RhIn4 in P4/mmm, (001) facet, 17.9 Å slab / r²SCAN+rVV10 / work function φ: 4.01 eV
TaWN2 in Cmc21, (110) surface, 4.1 Å film / PBEsol / work function φ: 3.61 eV
CaSc4Pd5 in P4/mmm, (110) facet, 4.7 Å slab / r²SCAN+D3(BJ)-ATM / work function φ: 3.24 eV
CuInSn in P4/nmm, (100) facet, 9.0 Å slab / r2SCAN / work function φ: 4.29 eV
USb in Fm-3m, (001) facet, 9.1 Å slab / PBEsol / work function φ: 3.73 eV
NbVC in C2/m, (010) facet, 9.0 Å slab / PBEsol / work function φ: 3.50 eV
NiCu5Al6 in Cmmm, (010) surface, 12.3 Å film / HSE06 (remark: doubtful: the k-mesh, or the interpolation on it, may be too coarse) / work function φ: 4.61 eV
La3Pd2Sn4 in C2/m, (010) facet, 7.0 Å slab / SOGGA / work function φ: 3.64 eV
BaAuIn2Ge in I4mm, (100) facet, 9.3 Å slab / PBEsol / work function φ: 3.71 eV
MnFe2Ni2 in R-3m, (0001) surface, 8.0 Å film / PBEsol / work function φ: 4.71 eV
TaPd2 in Immm, (100) facet, 4.3 Å slab / PBEsol / work function φ: 4.68 eV
HfZn2Ga2 in Cmcm, (001) facet, 7.7 Å slab / r2SCAN / work function φ: 4.38 eV
TaRu5Si4, film, in (101) orientation,, slab thickness of about 9 Å, indexed in the ordered cell, Ru atoms nearest the surface replaced with Mo / PBEsol / work function φ: 4.63 eV
Ti3Nb2Al2 in R-3m, (10-11) facet, 7.6 Å slab / rev-vdW-DF2 / work function φ: 3.79 eV
AlTiSiN in P63mc, (11-20) facet, 7.1 Å slab / LDA (remark: doubtful: a label or description may not fit the structure that was computed) / work function φ: 3.59 eV
ScTi3 in Pmmn, (001) facet, 20.9 Å slab / PBEsol / work function φ: 3.47 eV
V2Mo3Cr4 in P-3m1, (10-10) facet, 3.6 Å slab / r²SCAN+rVV10 / work function φ: 4.09 eV
Ru4Ir4Ni in I4/mmm, (110) facet, 11.3 Å slab / LDA / work function φ: 5.31 eV
Pd3Se2 in R32, (0001) facet, 13.0 Å slab / LDA / work function φ: 5.53 eV
TaWS2Se2 in Cm, two-dimensional crystal, 1-layer / rVV10 (remark: doubtful) / work function φ: 5.85 eV
YSc8 in I4/mmm, (110) facet, 20.7 Å slab / WC / work function φ: 2.24 eV
MnFePdNi in P3m1, (11-20) facet, 5.1 Å slab / PBEsol / work function φ: 4.27 eV
SrMgGa4, film, in (10-10) orientation,, slab thickness of about 12 Å, indexed in the ordered cell, Ga atoms nearest the surface replaced with In / r2SCAN / work function φ: 4.15 eV
U2N2Te in I4/mmm, (101) facet, 11.0 Å slab / r2SCAN / work function φ: 2.27 eV
Hf5MoRu4 in P4/mmm, (101) surface, 12.6 Å film / r2SCAN / work function φ: 3.70 eV
ZrAg4, (110) film, about 14 Å thick ({210} on the underlying cubic axes) / r2SCAN / work function φ: 4.39 eV
Sr2PtAl in R3m, (11-20) surface, 10.8 Å film / PBEsol / work function φ: 2.96 eV
SrRu2SiP in I4mm, (100) facet, 4.1 Å slab / HSEsol / work function φ: 4.00 eV
BaPdP in P-6m2, (11-20) facet, 4.2 Å slab / HSE06 / work function φ: 2.78 eV
Mg2PtAg3O6, (010) film, about 14 Å thick ({11-20} on the underlying hexagonal axes), with Ca for the outermost Mg / r2SCAN / work function φ: 3.74 eV
CrCuAl in P4/nmm, (100) facet, 8.8 Å slab / HSE12s / work function φ: 3.84 eV
ScNi, film, in (110) orientation,, thickness of about 9 Å, with substitution of the outermost Ni by Pd / vdW-DF-C09 / work function φ: 3.36 eV